DFT results

Crystal & Space group & Case & Theory & V/N [Å3/atom] \\
\hline
Pb$_{4}$CdS$_{4}$Te & I4/m, #87 & +0.5% uniaxial strain along [100] & MACE-MPA-0 (machine-learned potential) & 28 \\
LiAgAlInS$_{4}$ & I$\bar{4}$, #82 & - & HSE06 & 22 \\
AuAsSe & P21/m & - & r2SCAN & 21 \\
Y2Sc2InN5 & Immm & - & r2SCAN & 13 \\
wurtz-stannite Cu$_{2}$HgSiSe$_{4}$ & - & - & r2SCAN & 23 \\
Sn$_{2}$Ge$_{2}$SeTe$_{3}$ & Pm, #6 & +0.8% uniaxial strain along [010] & r²SCAN+rVV10 & 29 \\
HfPdCu & I4mm, #107 & -1% biaxial strain in the (110) plane & SevenNet-l3i5 (machine-learned potential) & 16 \\
SiSn & P3m1, #156 & - & PET-MAD-S 1.6 (machine-learned potential) & 27 \\
Co$_{4}$NiAl$_{5}$ & P4/mmm, #123 & - & r²SCAN+rVV10 & 11 \\
Ni$_{12}$SnSi$_{3}$ & P4/mmm, #123 & - & SevenNet-0 (machine-learned potential) & 11 \\
Mn$_{3}$Pt$_{7}$ & C2/m, #12 & - & r2SCAN & 15 \\
CaIrSn$_{2}$ & Cmcm, #63 & - & PET-OMat-S (machine-learned potential) & 23 \\